Computed values

formula; system; method; remark; result
pristine ruthenium (0001) substrate; "Ru atom (in O2Ru; bonded to 2 O, and to 2 Ru of the surface) of reacted RuO4 (split into O2Ru (on Ru) and 2 × O (on Ru)), adsorbed at an areal density of 0.99/nm²"; PBEsol ΔSCF on r²SCAN+rVV10 geometries; "its lab check passed, but had no case like this; other products may be lower; less sure for a transition metal in a compound"; "Ru 3d5/2 BE (vs. E_F, one-point calibration to experiment) 280.93 eV; XPS chemical shift of Ru 3d5/2 from the substrate component 0.93 eV"
bare (110) face of RuAl; "surface Ru atom (bonded to 6 Al and 4 Ru, and to Ti of the adsorbate; 0.1 Å below the adsorbate-free surface's top heavy atom) beside intact adsorbed TiF4, adsorbed at an areal density of 1.00/nm²"; r²SCAN ΔSCF on r²SCAN+rVV10 geometries; "its lab check passed, but had no case like this; its calibration, in a metal, may not carry over"; Ru 3d5/2 BE (vs. E_F, one-point calibration to experiment) 278.83 eV